Simulation summary

Within BLYP, the (10-10) surface of PtAgBi2 in P-3m1 (7.7 Å film) is found to have an electronic density of states near the Fermi level (within about 0.2 eV) of 0.452 states/eV per atom.

orthorhombic Ga2Al5N7 in Imm2 was studied in MACE-MPA-0 (machine-learned potential), where its E_form equals -1.19 eV atom⁻¹.

Ag substituting for Au in Sr3Pt7Au2 in C2/m (1 in 6) was studied in GGA-PBEsol, where its energy of substitution equals 0.24 eV.

Within HSE, monoclinic YScN2 in C2/m is found to have a theoretical maximum bandgap in the neighbourhood of the Fermi energy of 1.035 eV and a theoretical gap between the highest occupied and lowest unoccupied levels of 1.035 eV.

A neutral vacant Sn site (VSn) (site 4 of 5) in monoclinic Mg3Sn5O8 in Pm (32-atom simulation cell, with respect to the elemental phases) was studied in r2SCAN+D3(BJ), where its defect formation energy equals 2.16 eV.

Within PBEsol+DMFT, the (101) face of tetragonal GdFe2B2 in I4/mmm (t_film = 6.7 Å) is found to have a largest long-lived d-shell local moment in the paramagnetic state of 1.165 μ_B and a largest instantaneous d-shell moment m_inst of 1.974 μ_B.

Within PBEsol+DMFT, monoclinic In2MnZr2S6 in C2/m (remark: not the ground state) is found to have a largest long-lived d-shell local moment in the paramagnetic state of 4.718 μ_B and a largest instantaneous d-shell moment m_inst of 4.749 μ_B.

Within HSE, a Sc substitutional on Cu (ScCu) in stannite-type copper cadmium tin selenide (1/10 substitution) is found to have an energy of substitution of -0.96 eV.

A Cl substitutional on O (ClO) (site 4 of 4) in monoclinic lithium indium tungstate in C2/c (1/32 substitution) was studied in r²SCAN, where its theoretical maximum bandgap in the neighbourhood of the Fermi energy equals 3.162 eV and its theoretical gap between the highest occupied and lowest unoccupied levels equals 0.313 eV.

Within HSE12s+SOC, the (100) surface of Sr5Se4Te in I4/m (5.0 Å film) is found to have an electron affinity of 1.86 eV.

Within HSE, monoclinic Pd3PtNi6 in Pm (remark: doubtful: the cells may be in different spin or electronic states, so their differences needn't come from the stated change) is found to have a net magnetic moment μ of 0.73 μ_B/atom.

The (110) face of cubic SnPtGe in F-43m (t_film = 8.8 Å) was studied in HISS (remark: doubtful: it includes the strain energy of another functional's geometry), where its surface formation energy equals 0.75 J/m^2.

Within HSEsol, the (001) surface of MgPd2As in Pnma (8.4 Å film) is found to have a theoretical VBM–CBM gap of 0.00 eV.

triclinic tellurium tetraiodide in P-1 was studied in B3LYP, where its theoretical maximum bandgap in the neighbourhood of the Fermi energy equals 2.155 eV and its theoretical gap between the highest occupied and lowest unoccupied levels equals 2.155 eV.

Within GGA-PBEsol, the (110) face of tetragonal FePt5 in P4/mmm (t_film = 7.7 Å) is found to have an average nearest-neighbor distance of 2.648 Å, a separation of the film's two opposite outermost atomic planes of 5.779 Å and a separation of the closest pair of atoms of 2.558 Å.

The (010) surface of B5P2AsSb2 in Imm2 (6.8 Å film) was studied in HSE, where its electron affinity equals 4.49 eV.

The (100) face of tetragonal LaNiCuSi2 in I-4m2 (t_film = 8.2 Å) was studied in GGA-PBEsol, where its electronic density of states near the Fermi level (within about 0.2 eV) equals 0.736 states/eV per atom.

monoclinic Sr3Au2Sn4 in C2/m was studied in MACE-MPA-0 (machine-learned potential), where its E_form equals -0.64 eV atom⁻¹.

Within HSE12s, the (100) face of tetragonal Zr2Co2Cu in P4/mbm (t_film = 13.2 Å) is found to have a theoretical VBM–CBM gap of 0.00 eV.

A neutral vacant Al site (VAl) (next to 3 Al, 12 Co and 1 Ti) in trigonal TiWCo8Al2 in P3m1 (36-atom simulation cell) was studied in r²SCAN, where its average nearest-neighbor outward relaxation at the defect site equals -0.023 Å and its maximum change in position of a host atom equals 0.189 Å.

orthorhombic Pb4SnS3Se2 in Imm2 was studied in HSE, where its theoretical maximum bandgap in the neighbourhood of the Fermi energy equals 0.544 eV and its theoretical gap between the highest occupied and lowest unoccupied levels equals 0.544 eV.

Within mBEEF, Ga substituting for Te (site 1 of 3) in α-As2Te3 in C2/m (1 in 18) is found to have a theoretical gap between the highest occupied and lowest unoccupied levels of 0.000 eV.

monoclinic ordered CuCNSe0.5S0.5 in Pm was studied in RPA@r2SCAN, where its energy of mixing ΔE_mix (reference states: CuCNS and CuCNSe, both in space group R3m) equals 7.989 meV/atom.

The (010) surface of La2AlSi in Pmc21 (12.1 Å film) was studied in r²SCAN, where its electronic density of states near the Fermi level (within about 0.2 eV) equals 1.014 states/eV per atom.

The (100) face of monoclinic AgZn4 in C2/m (t_film = 11.8 Å) was studied in r2SCAN+D4, where its electronic density of states near the Fermi level (within about 0.2 eV) equals 0.251 states/eV per atom.

Within GGA-PBEsol, the (001) surface of Sc6Ag5Sn in Immm (21.7 Å film) is found to have an electron work function of 3.71 eV.

monoclinic ordered GaTe0.375Se0.625 in Cm was studied in optB88-vdW, where its theoretical maximum bandgap in the neighbourhood of the Fermi energy equals 0.572 eV and its theoretical gap between the highest occupied and lowest unoccupied levels equals 0.572 eV.

A neutral Sb self-interstitial (Sb_i) in trigonal CaCu6Sb4 in P3 (33-atom simulation cell) was studied in r²SCAN, where its maximum change in position of a host atom equals 2.474 Å.

A neutral S antisite on the P site (S_P) in monoclinic CsVP2S7 in C2 (33-atom simulation cell) was studied in r²SCAN, where its total spin moment per cell equals 5 μ_B and its highest spin moment of any atom equals 1.778 μ_B.

Within HSE, a Pt substitutional on Pd (PtPd) in hexagonal Y2PdAs2 in P6_3mc (1/8 substitution) is found to have an energy of substitution of -0.07 eV.

A Pb substitutional on As (PbAs) (site 1 of 3) in tetragonal Y2IrNi3As4 in P-4m2 (1/16 substitution) was studied in LDA, where its electronic density of states near the Fermi level (within about 0.4 eV) equals 0.522 states/eV per atom.

Within HSE, monoclinic hafnium digermanide in C2/c is found to have an electronic density of states near the Fermi level (within about 0.4 eV) of 0.237 states/eV per atom.